Within rev-vdW-DF2//r²SCAN+rVV10, bis(cyclopentadienyl)dimethylhafnium adsorbed on a full inhibitor layer of aniline (bound by aniline → C6H6N* + ½ H2; 5.4 per nm²) on bare Cu(111) (1.48 nm² cell) (remark: not checked against measurements) is found to have a molecular adsorption energy, E(surface + molecule) − E(surface) − E(molecule) of -0.45 eV.